Simulation summary

| Compound | Case | Functional | Remark | Result |
|---|---|---|---|---|
| amorphous gallium zinc oxide with an atomic Ga:Zn ratio of 1:2 | O atom (bonded to 4 Zn; 3.43 Å from the defect) at interstitial H (charge +1; as a hydroxyl; nearest metals Ga at 2.4 Å, Zn at 2.4 Å, Zn at 2.5 Å, Zn at 2.9 Å and Zn at 3.0 Å) | DFT-r2SCAN | such values missed their lab check; a learned potential made the glass; includes a lasting rearrangement of the glass; the sign means little, as η is near 1 | ¹⁷O C_Q 1.46 MHz; quadrupolar asymmetry parameter ηQ 0.97 |
| amorphous In-Ga-Zn-O (In:Ga:Zn = 1:1:2) | Ga atom (neighbours O at 1.85, 1.85 and 1.85 Å; H at 1.62 Å; nearest metal In at 2.98 Å; 1.62 Å from the defect) at an O vacancy holding one H (charge +1; as H on metal; the missing O was bonded to 2 Ga and 1 Zn; nearest metals Ga at 1.7 Å, Zn at 2.1 Å, Ga at 2.4 Å, Zn at 3.5 Å and Zn at 3.6 Å) | DFT-r2SCAN | such values missed their lab check; a learned potential made the glass | ⁷¹Ga C_Q -11.4 MHz; quadrupolar asymmetry parameter ηQ 0.68 |
| β-gallium sesquioxide | zinc replacing gallium neighboring nitrogen replacing oxygen (ZnGa–NO), charge +2, spin 1, on the Ga site with 4 O at a mean 1.84 Å and the O site with 3 Ga at a mean 1.91 Å, about C1 symmetry, nucleus: O with 3 Ga at 1.85 to 1.94 Å, 2.68 Å from the atom with the most spin | DFT-HSE06 | the ground state is unsure | isotropic hyperfine interaction with the oxygen-17 nucleus -4.18 MHz; ¹⁷O anisotropic HFCC A_aniso (A∥ = A_iso + 2A_aniso) -2.57 MHz; ¹⁷O NQCC 5.54 MHz; electric field gradient asymmetry parameter 0.43; Voronoi atomic spin population ρ 0.029 electrons; Ns↑ − Ns↓ in the atom's PAW sphere 0.001 electrons |
| m-zirconium(IV) oxide | oxygen vacancy neighboring yttrium replacing zirconium (VO–YZr), lowest-energy structure taken separately for each charge | DFT-r2SCAN | the supercell may bias an open shell's anisotropy; not checked against measurements | rate of change of formation energy with (001) in-plane biaxial tensile strain at charge 0 -46 meV/%; dE_f/dε (uniaxial stress ∥ [100], tensile ε > 0, q = 0) -32 meV/% |
| reaction Ni(CH3C(CH2)CH3)Cl* → NiCl* + CH3C(CH2)CH3* on Al-terminated NiAl(100) | - | harmonic transition-state theory on r²SCAN+rVV10//rev-vdW-DF2 | the same calculation in rev-vdW-DF2 missed its lab check on barriers; a bond is so stretched that an adsorbate may be little more than its pieces; the barrier may be too low, as DFT didn't follow the whole path | lg(k_fwd/s⁻¹) at 200 °C 6.4; lg(k_fwd/s⁻¹) at 300 °C 7.6; lg(k_fwd/s⁻¹) at 400 °C 8.4 |
| the aqueous oxidation of the Ge-Ge bond of Ge(GeH3)(OH)2-GeH3 (a cluster model of germanium) by Br2 | 3 further explicit waters, etchant at 1 mol/L, one-step oxidation | ωB97M-V/SMD//B3LYP-D4 | this method missed its lab check | free energy of the pre-reaction complex with respect to the isolated reactants at 25 °C 27.9 kJ mol⁻¹; free-energy barrier relative to infinitely separated reactants, 2 Ge-Br bonds form, Ge-Ge breaks, Br-Br breaks, 25 °C 84.1 kJ mol⁻¹; free energy of the product complex with respect to the isolated reactants at 25 °C -228.5 kJ mol⁻¹ |
| the 180° domain wall on (110) in polar orthorhombic (Pca21) Hf0.75Zr0.25O2 | with the tetragonal pattern reversed and the polar layers in register, cations ordered with one Zr in each 12-atom cell | HSE06 on r²SCAN+rVV10 geometries | not checked against measurements | domain wall energy 204.1 mJ/m²; activation energy for concerted one-step motion of the full wall with oxygen crossing the cation plane 57.6 mJ/m² |
| amorphous gallium zinc oxide with an atomic Ga:Zn ratio of 1:5 | O atom (bonded to 3 Zn at 1.85 to 1.88 Å), defect-free, melt-quenched sample 3 | DFT-r2SCAN | such values missed their lab check; a learned potential made the glass | ¹⁷O C_Q 4.81 MHz; quadrupolar asymmetry parameter ηQ 0.41 |